Simulation summary

Within r2SCAN meta-GGA, interstitial hydrogen in a monoclinic HfO₂(010) stack between TiN(001) electrodes (distance to the outermost electrode plane 1.7 Å, interface 1, sheet density 9.4×10¹³ cm⁻²) (remark: one site in one model; includes another atom's leaving its site; includes a wider rearrangement of the stack; not checked against measurements) is found to have an E_f at the electrode's EF (H₂ molecule reference) of -1.43 eV.